Computed values

Within optB88-vdW, WMoS2Te2 [Pm] (remark: doubtful: it includes the strain energy of another functional's geometry) is found to have a formation energy from the elements of -0.5 eV per atom.
PbSn4SeTe4 [I4/mmm] was studied in DFT (PBEsol), where its formation energy from the elements equals -0.3 eV per atom.
Within MACE-MPA-0 (machine-learned potential), a sheet of Na2ReI3Br3 is found to have a formation energy from the elements of -0.9 eV per atom.
Within DFT (PBE), Ga6PN2As3 [P31m] is found to have a formation energy from the elements of -0.2 eV per atom.
Within DFT-LDA, Cu2HfP2 [P-3m1] (remark: doubtful: it includes the strain energy of another functional's geometry) is found to have a formation energy from the elements of -0.7 eV per atom.
InAl2N3 [P3m1] was studied in PET-MAD-S 1.6 (machine-learned potential), where its formation energy from the elements equals -1.0 eV per atom.
YScTa2O8 [P1] was studied in DFT (PBEsol), where its formation energy from the elements equals -3.3 eV per atom.
B3 beryllium telluride was studied in DFT-LDA (remark: doubtful: it includes the strain energy of another functional's geometry), where its formation energy from the elements equals -0.2 eV per atom.
Within SevenNet-l3i5 (machine-learned potential), SnGeO4 [P21/c] is found to have a formation energy from the elements of -1.5 eV per atom.
cubic SrF2 [Fm-3m] was studied in DFT (PBE), where its formation energy from the elements equals -3.9 eV per atom. Measurements on SrF2 (Fm-3m) find a formation enthalpy of -1217.1 kJ/mol (298 K).
MoSeTe [P63mc] was studied in DFT (r2SCAN) (remark: doubtful: it includes the strain energy of another functional's geometry), where its formation energy from the elements equals -0.5 eV per atom.
Within MACE-MPA-0 (machine-learned potential), an ultrathin sheet of Sn3SeS5 is found to have a formation energy from the elements of -0.4 eV per atom.
Hg4TiGeSe8 [C2] was studied in DFT (PBEsol), where its formation energy from the elements equals -0.3 eV per atom.
Within PBE+D3(BJ), NbW3SeS3Te4 [Pm] is found to have a formation energy from the elements of -0.5 eV per atom.
SnSiO4 [P-421m] was studied in PW91 (remark: doubtful: it includes the strain energy of another functional's geometry), where its formation energy from the elements equals -2.0 eV per atom.
Within DFT (PBE), WGeSi [Cmmm] is found to have a formation energy from the elements of -0.1 eV per atom.
Within DFT (PBEsol), Sn2P2IBr [Cm] is found to have a formation energy from the elements of -0.1 eV per atom.
Within DFT (PBE), Pt2AgCu4Al3 [Cm] is found to have a formation energy from the elements of -0.3 eV per atom.
Fe3Ni2Au3 [P2/m] was studied in PET-OMat-S (machine-learned potential), where its formation energy from the elements equals 0.1 eV per atom.
HfZrTiN3 [Imm2] was studied in DFT (PBE), where its formation energy from the elements equals -1.7 eV per atom.
HfNb2CN2 [Immm] was studied in PET-OMat-S (machine-learned potential), where its formation energy from the elements equals -1.1 eV per atom.
Within DFT (r2SCAN), NbVCO [R3m] is found to have a formation energy from the elements of -1.4 eV per atom.
Within DFT-LDA, NiZnAl4 [I422] (remark: doubtful: it includes the strain energy of another functional's geometry) is found to have a formation energy from the elements of -0.3 eV per atom.
An ultrathin sheet of W3Se5S was studied in SevenNet-0 (machine-learned potential), where its formation energy from the elements equals -0.7 eV per atom.